DFT results

GGA-PBEsol predicts that orthorhombic Fe2TlTe3 (Cmcm) (+−+− spin arrangement) has an average distance from each atom to its closest neighbor of 2.628 Å.